DFT results

At the r2SCAN level, Nb₃MgSe₆ (P6₃22, hexagonal) shows a minimum Nb–Se interatomic distance of 2.60 angstrom and a minimum Mg–Se interatomic distance of 2.67 angstrom.